Calculated properties

Compound, Case, Method, Remark, Result
bare Rh(111), "surface Rh atom (bonded to 2 H and 9 Rh; level with the adsorbate-free surface's top heavy atom) beside reacted H2 (split into 2 × H (on Rh)), coverage 1.01 per nm²", r²SCAN on r²SCAN+rVV10 geometries, other products may be lower, "Bader effective charge of rhodium in the ground state 0.05 e; Bader charge on Rh in the core-hole state, including the charge of the hole -0.08 e"
"one Rh atom on free-standing pristine monolayer 1H-MoS2, at 6% biaxial tension", where it lands, r²SCAN+rVV10, -, "Bader effective charge of Rh, positive for electron loss 0.22 e; Hirshfeld atomic spin moment, Rh 0.27 μB; total magnetic moment 1 μB; nearest-neighbor Rh–S distance 2.26 Å; nearest-neighbor Rh–Mo distance 2.61 Å"